Computed values

Task: estimate the r2SCAN+D4 result for Bi_As (site 2 of 3) in Ga4Al2PAs5 in R3, no. 146 (1 in every 20 substituted).
Answer: substitution energy 1.42 eV

Q: What does DFT (r2SCAN) give for BaIn2O4 in P2_1/m, no. 11?
A: The median energy of the optical transitions is 8.692 eV.

Task: estimate the HSEsol result for the (11-20) facet of CaLaNi4Ge2 in P-6m2, no. 187 (6.1 Å thick).
Answer: calculated band gap 0.00 eV

Q: What does HSE06+D3(BJ) give for neutral Vac_B in VB2F8 in C2/m, no. 12 (33-atom simulation cell, with respect to the elemental phases) (remark: doubtful: it includes the strain energy of another functional's geometry)?
A: The formation energy is 4.61 eV.

Q: What does DFT (PBEsol) give for Ta_V in vanadium aluminium carbide MAX phase in P6_3/mmc, no. 194 (1 in every 16 substituted)?
A: The density of states within about 0.4 eV of the Fermi level is 0.529 states/eV per atom.

Task: estimate the DFT (PBEsol) result for HfAuIn in P-6m2, no. 187.
Answer: volume 19.5 Å³/atom

Q: What does rev-vdW-DF2 give for Sn_Bi in Pt2BiSe3 in R-3m, no. 166 (1 in every 4 substituted) (remark: doubtful: it includes the strain energy of another functional's geometry)?
A: The substitution energy is -0.28 eV.

Q: What does vdW-DF2 give for Ti_Zn in Cu2ZnGeTe4 in I-42m, no. 121 (1 in every 4 substituted) (remark: doubtful)?
A: The net spin moment of the cell is 0.496 μB and the largest spin moment on one atom is 0.389 μB.